Computed values

When Al2Pd5Y (I4/mmm) (20 GPa) is calculated with BEEF-vdW, the theoretical VBM–CBM gap is 0.00 eV.
When AlInS2 (R3m) (in the ScInS2 lattice) is calculated with HSE06 (remark: doubtful: a control may not isolate what it is meant to, or may not be quite as described), the theoretical VBM–CBM gap is 0.89 eV.
When Al4Co5Ge (P4/mmm) is calculated with HSE06, the theoretical VBM–CBM gap is 0.00 eV.
We ran HSE06 on Bi3O9RuSc2 (P-3m1) (in the Bi3RuFe2O9 lattice) and found that its theoretical VBM–CBM gap is 0.00 eV.
When BaPbTe2 (P4/mmm) is calculated with r2SCAN, the theoretical VBM–CBM gap is 1.44 eV.
When AsSe4Tl3Zn (P1) (under biaxial strain of -1% in the (001) plane) is calculated with r2SCAN, the theoretical VBM–CBM gap is 0.31 eV.
We ran PBEsol on Rh5Ta (Cmmm) (+1% biaxial strain in (010), no Poisson relaxation) and found that its theoretical VBM–CBM gap is 0.00 eV.
We ran PBEsol on MgScSi6 (P4/mmm) and found that its theoretical VBM–CBM gap is 0.00 eV.